Simulation summary

Ca5PdGa2 (Fmmm), Cd substituting for Ga, 1 in 8 by DFT-PBEsol => substitution energy E<sub>sub</sub> 0.5 eV
HfNbCS (P-6m2), Ti substituting for Nb, 1 in 8 by r²SCAN+SOC => substitution energy E<sub>sub</sub> -1.0 eV